Calculated properties

PBEsol on HSE06 geometries run on monoclinic HfO2 (P21/c), W on Hf's site next to a vacancy of O, charge -1, spin 3/2, on the O site with 3 Hf at a mean 2.08 Å, about C1 symmetry, nucleus: W with 5 O at 2.02 to 2.68 Å, part of the defect and with the most spin (remark: transition-metal guests' couplings missed their lab check; much of the isotropic part may be the PAW potential's error; the PAW potential made test molecules' isotropic parts too large; the orbital term is left out, and may be large; the isotropic part lacks core polarization) finished: ¹⁸³W Fermi contact coupling a_iso = -45.0 MHz